Computed values

[TASK] an O vacancy near the interface of monoclinic HfO2(001) on amorphous SiO2, 1.5 Å into the monoclinic HfO2 from interface 1, at a site bonded to 3 Hf (remark: one site in one model; shallow levels aren't counted): thermodynamically stable charge state at EF = E_VBM of monoclinic HfO2 = 2 e, most stable charge state with the Fermi level at the conduction-band minimum of monoclinic HfO2 = -1 e